{"formula": "NaCa2BiO5", "sg": "Immm", "xc": "DFT-HSE06", "calculated density [g/cm³]": 4.807, "average nearest-neighbor distance [Å]": 2.196, "lattice constant a [Å]": 4.112, "cell length b [Å]": 5.915, "lattice constant c [Å]": 11.14, "mean distance between the sodium site and the 10 closest atoms [Å]": 3.012}
{"formula": "BaIrAlO6", "sg": "P-31c", "xc": "DFT-r2SCAN", "calculated density [g/cm³]": 5.862, "average nearest-neighbor distance [Å]": 1.982, "lattice constant a [Å]": 5.102, "lattice constant c [Å]": 11.38}
{"formula": "C18H4I4N4S4", "sg": "P-1", "xc": "r²SCAN+D3(BJ)", "calculated density [g/cm³]": 2.783, "average nearest-neighbor distance [Å]": 1.414, "lattice constant a [Å]": 6.746, "cell length b [Å]": 8.256, "lattice constant c [Å]": 10.42, "mean first-shell distance at the I site [Å]": 2.093}
{"formula": "HfTa2AlC4", "sg": "P1", "case": "P1 ordering, 58% unlike pairs", "xc": "DFT-r2SCAN", "calculated density [g/cm³]": 11.49, "average nearest-neighbor distance [Å]": 2.198, "lattice constant a [Å]": 5.459, "cell length b [Å]": 6.310, "lattice constant c [Å]": 6.318}
{"formula": "CoAu2Sn2", "sg": "P3m1", "xc": "DFT-PBEsol", "calculated density [g/cm³]": 12.08, "average nearest-neighbor distance [Å]": 2.647, "lattice constant a [Å]": 4.430, "lattice constant c [Å]": 5.584, "mean first-shell distance at the Sn site [Å]": 2.910}
{"formula": "CaCoNiGe2", "sg": "P42/mmc", "xc": "DFT-r2SCAN", "calculated density [g/cm³]": 6.161, "average nearest-neighbor distance [Å]": 2.498, "lattice constant a [Å]": 4.026, "lattice constant c [Å]": 10.07, "mean distance between the germanium site and the 5 closest atoms [Å]": 2.402}
{"formula": "Cd4GeSiO8", "sg": "P2/m", "xc": "DFT-r2SCAN", "calculated density [g/cm³]": 7.155, "average nearest-neighbor distance [Å]": 1.979, "lattice constant a [Å]": 5.490, "cell length b [Å]": 2.976, "lattice constant c [Å]": 9.637, "β (conventional cell) [degrees]": 90.44}
{"formula": "SrCaFeGeO6", "sg": "P4/nmm", "xc": "DFT-PBEsol", "calculated density [g/cm³]": 5.435, "average nearest-neighbor distance [Å]": 2.036, "lattice constant a [Å]": 5.350, "lattice constant c [Å]": 7.520}
{"formula": "CoPt4Ge3", "sg": "I4/mmm", "xc": "DFT-PBEsol", "calculated density [g/cm³]": 14.79, "average nearest-neighbor distance [Å]": 2.586, "lattice constant a [Å]": 4.641, "lattice constant c [Å]": 11.02, "mean distance between the germanium site and the 12 closest atoms [Å]": 2.830}
{"formula": "ScAgZn6", "sg": "Amm2", "xc": "DFT-r2SCAN", "calculated density [g/cm³]": 7.224, "average nearest-neighbor distance [Å]": 2.744, "lattice constant a [Å]": 7.756, "cell length b [Å]": 5.723, "lattice constant c [Å]": 16.94}
{"formula": "MnCo2Al3", "sg": "I4/mmm", "xc": "DFT-r2SCAN", "remark": "doubtful", "calculated density [g/cm³]": 5.798, "average nearest-neighbor distance [Å]": 2.471, "lattice constant a [Å]": 4.087, "lattice constant c [Å]": 17.40, "mean distance between the manganese site and the 8 closest atoms [Å]": 2.529}
{"formula": "PbClI", "sg": "P4/nmm", "xc": "rev-vdW-DF2", "calculated density [g/cm³]": 6.705, "average nearest-neighbor distance [Å]": 3.154, "lattice constant a [Å]": 4.678, "lattice constant c [Å]": 8.363, "mean distance between the lead site and the 6 closest atoms [Å]": 3.154}
{"formula": "SrCdF4", "sg": "I41/a", "xc": "DFT-PBEsol", "calculated density [g/cm³]": 5.229, "average nearest-neighbor distance [Å]": 2.278, "lattice constant a [Å]": 5.593, "lattice constant c [Å]": 11.21, "mean distance between the cadmium site and the 4 closest atoms [Å]": 2.242}
{"formula": "La2RhIn4Pb2", "sg": "I4/mmm", "xc": "DFT-r2SCAN", "calculated density [g/cm³]": 8.568, "average nearest-neighbor distance [Å]": 3.013, "lattice constant a [Å]": 4.714, "lattice constant c [Å]": 21.88, "mean distance between the lead site and the 9 closest atoms [Å]": 3.322}
{"formula": "HfV2SnS8", "sg": "P2/m", "case": "collinear AFM, moments changing sign from one (001) plane to the next", "xc": "r²SCAN+D3(BJ)", "calculated density [g/cm³]": 4.483, "average nearest-neighbor distance [Å]": 2.427}
{"formula": "TiMoAlC", "sg": "P-3m1", "xc": "DFT-r2SCAN", "calculated density [g/cm³]": 5.622, "average nearest-neighbor distance [Å]": 2.274, "lattice constant a [Å]": 3.036, "lattice constant c [Å]": 13.53, "mean distance between the molybdenum site and the 3 closest atoms [Å]": 2.118}
{"formula": "MnAu9Co2", "sg": "P4/mmm", "xc": "DFT-PBEsol", "calculated density [g/cm³]": 16.96, "average nearest-neighbor distance [Å]": 2.788, "lattice constant a [Å]": 4.045, "lattice constant c [Å]": 11.65, "mean distance between the cobalt site and the 12 closest atoms [Å]": 2.811}
{"formula": "CaYPd2Sn2", "sg": "P-3m1", "xc": "DFT-r2SCAN", "calculated density [g/cm³]": 7.015, "average nearest-neighbor distance [Å]": 2.887, "lattice constant a [Å]": 4.706, "lattice constant c [Å]": 7.149, "mean distance between the palladium site and the 3 closest atoms [Å]": 2.721}
{"formula": "C5FeTe5", "sg": "C2/c", "xc": "r²SCAN+rVV10", "calculated density [g/cm³]": 4.132, "average nearest-neighbor distance [Å]": 1.831, "lattice constant a [Å]": 13.81, "cell length b [Å]": 7.986, "lattice constant c [Å]": 12.38, "β (conventional cell) [degrees]": 117.4}
{"formula": "W3B4", "sg": "Immm", "xc": "DFT-r2SCAN", "calculated density [g/cm³]": 14.64, "average nearest-neighbor distance [Å]": 2.028, "lattice constant a [Å]": 3.067, "cell length b [Å]": 3.160, "lattice constant c [Å]": 13.92, "mean first-shell distance at the W site [Å]": 2.363}
{"formula": "Co4Pd3Fe2", "sg": "C2/m", "xc": "DFT-PBEsol", "calculated density [g/cm³]": 10.08, "average nearest-neighbor distance [Å]": 2.484, "lattice constant a [Å]": 10.92, "cell length b [Å]": 3.617, "lattice constant c [Å]": 5.832, "β (conventional cell) [degrees]": 107.5}
{"formula": "Hf2MoSe4Te2", "sg": "P-6m2", "xc": "r²SCAN+rVV10", "calculated density [g/cm³]": 7.254, "average nearest-neighbor distance [Å]": 2.696, "lattice constant a [Å]": 3.620, "lattice constant c [Å]": 20.65, "mean distance between the hafnium site and the 6 closest atoms [Å]": 2.676}
{"formula": "Ti2Ru", "sg": "P-3m1", "xc": "DFT-r2SCAN", "calculated density [g/cm³]": 7.159, "average nearest-neighbor distance [Å]": 2.683, "lattice constant a [Å]": 4.405, "lattice constant c [Å]": 5.433, "mean first-shell distance at the Ti site [Å]": 2.827}
{"formula": "CrRuGa", "sg": "P3m1", "xc": "DFT-r2SCAN", "calculated density [g/cm³]": 9.016, "average nearest-neighbor distance [Å]": 2.580, "lattice constant a [Å]": 4.244, "lattice constant c [Å]": 5.261, "mean distance between the ruthenium site and the 14 closest atoms [Å]": 2.788}
{"formula": "Rh2CoAgAl4", "sg": "R-3m", "xc": "DFT-r2SCAN", "calculated density [g/cm³]": 7.406, "average nearest-neighbor distance [Å]": 2.494, "lattice constant a [Å]": 4.221, "lattice constant c [Å]": 20.95, "mean distance between the silver site and the 14 closest atoms [Å]": 2.817}
{"formula": "SrCaO2", "sg": "P-3m1", "xc": "DFT-HSE06", "calculated density [g/cm³]": 4.335, "average nearest-neighbor distance [Å]": 2.476, "lattice constant a [Å]": 3.427, "lattice constant c [Å]": 12.03, "mean distance between the calcium site and the 6 closest atoms [Å]": 2.448}
{"formula": "TiSe2 (titanium diselenide)", "sg": "P63/mmc", "xc": "r²SCAN+D3(BJ)", "calculated density [g/cm³]": 5.145, "average nearest-neighbor distance [Å]": 2.567, "lattice constant a [Å]": 3.483, "lattice constant c [Å]": 12.65, "shortest interatomic distance involving Ti [Å]": 2.567, "measured": "TiSe2 (hexagonal, P-3m1): density 5.26 g/cm³"}
{"formula": "C18H10Cl2Sb2", "sg": "P21/c", "xc": "HSE06+D3", "calculated density [g/cm³]": 2.032, "average nearest-neighbor distance [Å]": 1.299, "lattice constant a [Å]": 14.28, "cell length b [Å]": 7.829, "lattice constant c [Å]": 7.970, "β (conventional cell) [degrees]": 97.41}
{"formula": "NbRuCoTi", "sg": "F-43m", "xc": "DFT-r2SCAN", "remark": "not the ground state", "calculated density [g/cm³]": 8.507, "average nearest-neighbor distance [Å]": 2.671, "lattice constant a [Å]": 6.170, "mean distance between the titanium site and the 8 closest atoms [Å]": 2.671}
{"formula": "PdSe2F2", "sg": "P-1", "xc": "rev-vdW-DF2", "calculated density [g/cm³]": 5.224, "average nearest-neighbor distance [Å]": 2.106, "lattice constant a [Å]": 5.448, "cell length b [Å]": 5.972, "lattice constant c [Å]": 6.516, "mean first-shell distance at the Se site [Å]": 2.228}
{"formula": "NbNi2Al", "sg": "P4/mmm", "xc": "DFT-r2SCAN", "calculated density [g/cm³]": 7.666, "average nearest-neighbor distance [Å]": 2.513, "lattice constant a [Å]": 2.783, "lattice constant c [Å]": 6.636, "mean distance between the nickel site and the 12 closest atoms [Å]": 2.647}
{"formula": "Pt5Ga3", "sg": "Pbam", "xc": "DFT-r2SCAN", "calculated density [g/cm³]": 16.52, "average nearest-neighbor distance [Å]": 2.574, "lattice constant a [Å]": 5.528, "cell length b [Å]": 10.92, "lattice constant c [Å]": 3.945, "mean distance between the gallium site and the 12 closest atoms [Å]": 2.782}